Computed values

1. Pb4Sn11WTe16 [I4/mmm]: r²SCAN+rVV10 (remark: the magnetic order is undecided) net magnetization 0.1 μ_B/atom
2. rynersonite (calcium metatantalate): HSE06 hybrid DFT formation enthalpy -3.1 eV atom⁻¹